formula; space group; expt.; theory; remark; formation energy per atom [eV per atom]
In2CuPSe2; I-4m2; -; PBEsol; -; -0.3
ordered In0.5Ga0.5Se; R3m; -; r²SCAN+D3(BJ); -; -0.7
Cd6SeTe5; P-4m2; -; WC; -; -0.3
TiCsFrCl6; F-43m; -; BEEF-vdW; -; -2.0
Mg2ZnBe3As3H3; R3; -; PBEsol; -; -0.1
Cu4PdAs; F-43m; -; RPA@r²SCAN; -; 0.0
Be2BaP2; I4/mmm; -; HSE06; doubtful: it includes the strain energy of another functional's geometry; -0.8
VHfF6; Fm-3m; -; LDA; -; -3.5
WC2; R-3m; -; BEEF-vdW; -; 1.2
MgLi2Br3Cl; Amm2; -; PET-OMat-S (machine-learned potential); -; -1.7
Al4La; I4/mmm; Al4La (β'): formation enthalpy -176 kJ/mol; TPSS; doubtful: it includes the strain energy of another functional's geometry; -0.3
RuV2; P-3m1; -; WC; -; -0.3